Simulation summary

Calculations on NaCl-type YS with PBEsol yield an electron mean free path λ (300 K) of 5.135 nm. Calculations on Ta (space group Im$\bar{3}$m) with PBEsol yield an electron mean free path λ (300 K) of 3.691 nm.